Computed values

RPBE//rev-vdW-DF2 predicts that CH3CH2OH* → CH3CH2O* + H* on Mo(110) precovered with 10.7 CO/nm² (slab cell with a surface area of 1.12 nm²) (remark: not checked against measurements) has a Δ_rE for separately adsorbed species of -0.63 eV.